Calculated properties

Na4SeS [P4/mmm] by LC-ωPBE (remark: doubtful: it includes the strain energy of another functional's geometry) → mixing enthalpy with respect to Fm-3m Na2Se and Fm-3m Na2S 4.604 meV atom⁻¹